Compound & System & Functional & Remark & Result \\
\hline
SiO$_{2}$(101) (α-cristobalite, single SiOH: 4.9 nm⁻²) & C atom (in C7H11HfO2; bonded to 3 H and C) of the adsorbed product of the step O-Hf(MeCp)2(OMe)* + H2O → O-Hf(MeCp)(OH)(OMe)* + MeCpH (earlier: Hf(MeCp)2Me(OMe) binds at O-H and loses Me as CH4), adsorbate coverage of 0.61 per nm² & r2SCAN ΔSCF on r2SCAN+rVV10 geometries & not checked against measurements; the product may have lower forms & core-level C 1s binding-energy shift (relative to C bonded to 3 H and C in gaseous Hf(MeCp)2Me(OMe)) 0.20 eV; initial-state part of the C 1s shift (relative to C bonded to 3 H and C in gaseous Hf(MeCp)2Me(OMe)) 0.69 eV; final-state (screening) part of the C 1s shift (relative to C bonded to 3 H and C in gaseous Hf(MeCp)2Me(OMe)) -0.49 eV \\
amorphous HfO2 with 6.7 OH per nm² & C atom (in CH2O; bonded to 2 H and O, and to O of the surface) of reacted HCHO (turned into CH3O2 (with OH from the slab, on Hf)), coverage 0.84 per nm² & r2SCAN ΔSCF on r2SCAN+rVV10 geometries & not checked against measurements; one small patch, and a learned potential made the glass; other products may be lower & core-level C 1s binding-energy shift (relative to C bonded to 2 H and O in gaseous HCHO) -2.71 eV; initial-state part of the C 1s shift (relative to C bonded to 2 H and O in gaseous HCHO) -0.63 eV; final-state (screening) part of the C 1s shift (relative to C bonded to 2 H and O in gaseous HCHO) -2.08 eV \\
Mo(110)-(2×1) with 0.5 ML of O in threefold hollow sites & C atom (bonded to O and Ru, and to 3 Mo of the surface) of intact adsorbed RuCpEt(CO)2, adsorbate coverage of 0.89 per nm² & PBEsol ΔSCF on r2SCAN+rVV10 geometries & not checked against measurements & core-level C 1s binding-energy shift (relative to C bonded to O and Ru in gaseous RuCpEt(CO)2, after adding the adsorbate-free surface's work function) -2.14 eV \\
Ru(0001), with a quarter layer of O in hcp hollows (2×2) & C atom (bonded to 2 H, C and Ru; one of 2 alike) of intact adsorbed tricarbonyl(2,3-dimethylbutadiene)ruthenium, coverage 0.99 per nm² & PBEsol ΔSCF on r2SCAN+rVV10 geometries & not checked against measurements; at best metastable, as a reacted form is lower & core-level C 1s binding-energy shift (relative to C bonded to 2 H, C and Ru in gaseous Ru(dmbd)(CO)3, after adding the adsorbate-free surface's work function) -0.83 eV \\
amorphous Al$_{2}$O$_{3}$ bearing 7.2 OH groups per square nanometer & C atom (in C2H2; bonded to H and C, and to O of the surface) of reacted C2H2 (turned into C2H3O (with OH from the slab, on Al)), adsorbate coverage of 0.90 per nm² & r2SCAN ΔSCF on r2SCAN+rVV10 geometries & not checked against measurements; one small patch, and a learned potential made the glass; the surface is metastable, as it has a lower form; other products may be lower & core-level C 1s binding-energy shift (relative to C bonded to H and C in gaseous C2H2) -0.39 eV; initial-state part of the C 1s shift (relative to C bonded to H and C in gaseous C2H2) 1.23 eV; final-state (screening) part of the C 1s shift (relative to C bonded to H and C in gaseous C2H2) -1.62 eV \\